ordered Cd$_{0.5}$Zn$_{0.5}$O (R-3m, rhombohedral) was studied in PBE, where its ΔH$_{f}$ equals -1.09 eV atom⁻¹.
Within r²SCAN+rVV10, ZrSe$_{2}$ (Pa-3, cubic) (remark: doubtful: it includes the strain energy of another functional's geometry) is found to have a ΔE relative to P42/nmc of 9.53 meV per atom.